DFT results

## SnCa2GeO6 (space group I4/m, tetragonal)
evGW@r2SCAN results
strong optical absorption onset E_onset at 10 μm⁻¹: 6.024 eV
optical reflectivity at a wavelength of 589 nm: 8.724 %
RI at 589 nm: 1.838
extinction coefficient at 589 nm: 0.000
RI at 193 nm: 2.131
extinction coefficient at 193 nm: 0.217

## PdV4 (space group Fmmm, orthorhombic)
r2SCAN+SOC results
density of states N(E) averaged over approximately EF ± 0.2 eV: 1.192 states/eV per atom

## Au6Ag2GeSb (space group C2, monoclinic)
HSE06 results
formation energy from the elements: 0.04 eV atom⁻¹

## Pb3S2Te (space group C2/c)
HSE06 results
calculated energy band gap: 0.95 eV

## IrU (space group P2_1/c, monoclinic), uniaxially strained by +1.5% along [010]
PBEsol results
maximum first-shell U–neighbour separation r_max: 3.011 Å
strain averaged over the two transverse directions: -0.511 %

## ScSrBa2O6 (space group Fm-3m, cubic)
PBEsol results
density of states N(E) averaged over approximately EF ± 0.2 eV: 1.548 states/eV per atom

## CdTeMoO6 (space group P-42_1m, tetragonal), uniaxially strained by +2% along [110]
r2SCAN+rVV10 results
a-axis lattice constant: 5.296 Å
unit cell dimension c: 8.953 Å
theoretical density: 5.715 g/cc
average nearest-neighbor distance: 1.862 Å
smallest first-neighbour distance of molybdenum: 1.713 Å
maximum first-shell Mo–neighbour separation r_max: 1.876 Å
expt.: unstrained CdTeMoO6 (tetragonal, P-421m): a = 5.286 Å, density = 5.59 g/cm³ (directly measured density)

## Ni9Co2Fe (space group P4/mmm, tetragonal), at 2 GPa
HSE06 results
calculated energy band gap: 0.00 eV

## Ni3Tl2Se4 (space group Fmmm, orthorhombic)
BEEF-vdW results
remark: without LO-TO splitting
highest-frequency Γ mode without LO–TO splitting: 278 cm^-1

## IrO3 (iridium(VI) oxide) (space group R-3c, rhombohedral), -2% isotropic strain within the (11-20) plane
PBEsol results
mean atomic volume: 10.3 Å3/atom

## Bi2Sc2Rb2Se (space group I4/mmm, tetragonal)
optPBE-vdW results
density of states N(E) averaged over approximately EF ± 0.2 eV: 0.269 states/eV per atom

## Al2ZnLaSi (space group I4mm, tetragonal)
PBEsol results
calculated energy band gap: 0.00 eV

## Cd3Zn2STe4 (space group Cm)
r2SCAN results
calculated direct band gap: 1.198 eV

## C26H16O2 (space group P21/c)
r2SCAN+D3(BJ) results
hole eff. mass (directional harmonic avg.): 1.921 mₑ

## Ti7Sn (space group I4/mmm)
r2SCAN results
remark: doubtful; without LO-TO splitting
highest-frequency Γ mode without LO–TO splitting: 249 cm^-1

## Cs2UO2Br4 (space group C2/m)
r2SCAN results
remark: without LO-TO splitting
highest-frequency Γ mode without LO–TO splitting: 916 cm^-1

## NiPdFeMn (space group P2/m, monoclinic)
SevenNet-0 (machine-learned potential) results
remark: not the ground state
frequency of the lowest Γ-point optical mode (negative values denote imaginary frequencies): -86.46 cm^-1

## Sn3Mg5 (space group P4/mmm, tetragonal), at the lattice parameters of Cd5Sn3
r2SCAN results
average nearest-neighbor distance: 3.220 Å
average Mg-site bond length (12 nearest neighbors): 3.247 Å

## IrSi2 (space group Fm-3m, cubic), at the lattice parameters of CoSi2
r2SCAN results
density of states N(E) averaged over approximately EF ± 0.2 eV: 0.217 states/eV per atom
avg. Fermi velocity vF: 11.68 10⁵ m/s

## C4Cl3CoO4Pb (space group R3, rhombohedral)
vdW-DF-C09 results
calculated direct band gap: 1.558 eV

## α-Ta2C (space group P-3m1), +3% biaxial strain in the (11-20) plane
r2SCAN results
perpendicular strain ε⊥ along the (11-20) normal: -1.736 %

## UH2O4 (space group Cmce), +1% biaxial strain in the (100) plane
r2SCAN results
remark: doubtful
CBM effective mass: 4.28 mₑ

## CoPt2In3 (space group P-3m1)
PBEsol results
frequency of the lowest Γ-point optical mode (negative values denote imaginary frequencies): 38.69 cm^-1

## BaNiCu2 (space group R3m)
PBEsol results
density of states N(E) averaged over approximately EF ± 0.2 eV: 0.562 states/eV per atom
avg. Fermi velocity vF: 4.846 10⁵ m/s